Computed values

[r2SCAN on HSE06 geometries] 4H-SiC [P63mc], interstitial N, 4H polytype, charge 0, spin 1/2, about Cs symmetry, nucleus: C with 4 Si at 1.85 to 1.90 Å, 2.78 Å from the atom with the most spin, mean of 4 alike: N↑ − N↓ in the atom's Voronoi cell = 0.025 electrons
[CCSD(T)//PBE0-D3(BJ)] the gas-phase reaction MoCp(allyl)(CO)2 + H2 → MoCpH(CO)2 + propene (remark: not checked against measurements; a ground state's spin is unsure): ΔH_rxn at 298 K = 146.7 kJ mol⁻¹
[r2SCAN+rVV10] monoclinic (P21/c) Hf0.5Zr0.5O2 with Gd on 6.25% of the cation sites, Ga on 6.25% of the cation sites and compensating vacancies on 3.12% of the O sites, stress-free, one quasi-random Hf14Zr14Gd2Ga2O62 cell: Born effective charge Z* of Gd (average) = 3.98 e, Born effective charge Z* of Hf (average) = 5.09 e, Born effective charge Z* of Zr (average) = 5.22 e, Born effective charge Z* of Ga (average) = 3.48 e, Born effective charge Z* of O (average) = -2.57 e
[r2SCAN+rVV10] Si27C18O45H54 model of porous organosilicate glass (SiCOH) with two methyls for every three silicon atoms, reaction Si-O + HCl → Si-Cl + H-O of one molecule with one Si-O bond, scissile bond of 1.63 Å chosen to give a low-energy transition structure, attacked Si center bearing 3 O and 1 C, departing O 2-fold coordinated by Si with a bond angle of 144° (remark: this method missed its lab check on reaction energies; the glass is a bond-switching model): free energy change of the reaction at 25 °C with every gaseous species at 1 bar = 0.47 eV, free energy change of the reaction at 400 °C with every gaseous species at 1 bar = 1.01 eV, free energy change of the reaction at 900 °C with every gaseous species at 1 bar = 1.67 eV